DFT results

compound & symmetry & case & theory & result \\
\hline
Sr4Mn3O10 & Cmce & temperature: 300 & Boltzmann equation in r²SCAN+U & mean relative phonon linewidth at room temperature (r2SCAN+U) 3.4 %; proportion of κ_lat due to intermode phonon tunnelling at room temperature (Boltzmann transport, r²SCAN+U) 28.59 % \\
LaCu7O12 & Im-3 & - & Boltzmann equation in r²SCAN+U & mean relative phonon linewidth at room temperature (r2SCAN+U) 0.9 % \\